tetragonal ordered InAs₀.₅P₀.₅ (P4̄m2, No. 115); r²SCAN+rVV10; volume: 26.8 Å³/atom
monoclinic MgAl₂SiN₄ (Pc, No. 7); r2SCAN; shear modulus: 121 GPa; Young's modulus: 301 GPa
InSbTe3 (P21/m); r²SCAN+rVV10; computed band gap: 0.00 eV
orthorhombic LiGe (Cmcm, No. 63); r2SCAN; formation energy: -0.26 eV/atom
Be2SiO4 (R-3), temperature: 300; HSE06; lattice thermal conductivity along c at 300 K by the Boltzmann equation in HSE06: 81.30 W/(m K)
monoclinic Ti₁₆O₃₁ (Cm, No. 8); r²SCAN+U; net magnetic moment: 0.00 μB/atom
rhombohedral Cu₃Al₁₃O₂₆H₁₀ (R3̄m, No. 166); r²SCAN, for one domain at 0 K; size of the longitudinal piezoelectric coefficient d along c: 23.7 pC/N
rock-salt YP, (100) surface; r2SCAN; surface energy: 0.81 J/m2